DFT results

With HSE06 at r²SCAN's lattice, we obtain for substitutional vanadium on the silicon site adjacent to substitutional fluorine on the carbon site in 4H-silicon carbide [No. 186] (4H polytype, +2 charge state, C1 symmetry) a minimum F-Si bond distance at the defect site of 1.873 angstrom.